Calculated properties

DFT-r2SCAN gives an In atom (bonded to 6 O at 2.13 to 2.26 Å) in amorphous In-Zn oxide (In:Zn = 1:1) (defect-free, quenched sample 2) (remark: such values missed their lab check, which had only other elements; a learned potential made the glass) a quadrupole coupling C_Q of ¹¹⁵In of -150 MHz and a field-gradient asymmetry η of 0.33. HSE06 on r²SCAN geometries predicts that an In atom (bonded to 6 O; 2.70 Å from the defect) at interstitial H (charge +1; as a hydroxyl; nearest metals Zn at 2.2 Å, Zn at 2.6 Å, In at 2.6 Å, In at 2.7 Å and In at 2.8 Å) in amorphous 4:2:3 indium-gallium-zinc oxide (remark: such values missed their lab check, which had only other elements; a learned potential made the glass) has a quadrupole coupling C_Q of ¹¹⁵In of -144 MHz. LAK on r²SCAN geometries predicts that an In atom (bonded to 6 O; 3.91 Å from the defect) at interstitial H (charge -1; as H on metal; nearest metals In at 1.8 Å, Zn at 2.0 Å, Zn at 2.4 Å, Zn at 2.5 Å and In at 3.2 Å) in low-density a-InGaZnO4 (ρ = 5.24 g/cm³) (remark: such values missed their lab check, which had only other elements; a learned potential made the glass; usually not the lowest form at this charge) has a quadrupole coupling C_Q of ¹¹⁵In of -205 MHz. DFT-r2SCAN gives an In atom (bonded to 6 O; 3.72 Å from the defect) at an O vacancy (charge +2; the missing O was bonded to 3 In and 1 Zn; nearest metals Zn at 2.1 Å, In at 2.4 Å, In at 2.7 Å, In at 2.8 Å and Ga at 3.2 Å) in amorphous 4:1:1 indium-gallium-zinc oxide (remark: such values missed their lab check, which had only other elements; a learned potential made the glass; includes a lasting rearrangement of the glass) a quadrupole coupling C_Q of ¹¹⁵In of 192 MHz and a field-gradient asymmetry η of 0.59. HSE06 on r²SCAN geometries predicts that an In atom (with a share of the trapped electrons; neighbours O at 2.16, 2.16, 2.24 and 2.48 Å; nearest metal In at 2.73 Å; 2.77 Å from the defect) at interstitial H (charge -1; as a hydroxyl; nearest metals In at 2.7 Å, In at 2.8 Å, In at 2.9 Å, Ga at 2.9 Å and Ga at 2.9 Å) in amorphous 2:1:1 indium-gallium-zinc oxide (remark: such values missed their lab check, which had only other elements; a learned potential made the glass; metals trap two of the electrons, and in HSE06 such forms are almost never as stable as charge +1; includes a lasting rearrangement of the glass) has a quadrupole coupling C_Q of ¹¹⁵In of 541 MHz and a field-gradient asymmetry η of 0.39. HSE06 on r²SCAN geometries predicts that an In atom (bonded to 5 O; 3.55 Å from the defect) at interstitial H (charge -1; as a hydroxyl; nearest metals In at 2.6 Å, In at 2.7 Å, In at 2.8 Å, In at 2.9 Å and In at 2.9 Å) in amorphous In2O3 (remark: such values missed their lab check, which had only other elements; a learned potential made the glass; it may ionize in a larger cell; metals trap two of the electrons, and in HSE06 such forms are almost never as stable as charge +1; includes a lasting rearrangement of the glass) has a quadrupole coupling C_Q of ¹¹⁵In of 287 MHz. LAK on r²SCAN geometries gives an In atom (bonded to 5 O; 3.56 Å from the defect) at interstitial H (charge -1; as H on metal; nearest metals Zn at 1.6 Å, Zn at 1.7 Å, Ga at 3.1 Å, In at 3.3 Å and In at 3.3 Å) in amorphous 3:1:2 indium-gallium-zinc oxide (remark: such values missed their lab check, which had only other elements; a learned potential made the glass; usually not the lowest form at this charge) a quadrupole coupling C_Q of ¹¹⁵In of -187 MHz. HSE06 on r²SCAN geometries predicts that an In atom (bonded to 5 O; 3.35 Å from the defect) at interstitial H (charge +1; as a hydroxyl; nearest metals In at 2.6 Å, In at 2.7 Å, Zn at 2.9 Å, In at 2.9 Å and In at 3.1 Å) in amorphous 3:1:1 indium-gallium-zinc oxide (remark: such values missed their lab check, which had only other elements; a learned potential made the glass) has a quadrupole coupling C_Q of ¹¹⁵In of -337 MHz. LAK on r²SCAN geometries predicts that an In atom (bonded to 6 O; 3.21 Å from the defect) at an O vacancy (charge 0; the missing O was bonded to 1 In and 2 Ga; nearest metals Ga at 1.6 Å, Ga at 1.9 Å, In at 2.0 Å, Ga at 3.2 Å and In at 3.2 Å) in a-In-Ga-O (cation ratio In:Ga = 3:1) (remark: such values missed their lab check, which had only other elements; a learned potential made the glass) has a quadrupole coupling C_Q of ¹¹⁵In of -264 MHz. r²SCAN with semicore states predicts that an In atom (bonded to 5 O at 2.09 to 2.18 Å) (the higher in coupling of 2 such) in amorphous 2:1:3 indium-gallium-zinc oxide (undefected host, quenched structure no. 2) (remark: such values missed their lab check, which had only other elements; a learned potential made the glass) has a quadrupole coupling C_Q of ¹¹⁵In of 244 MHz.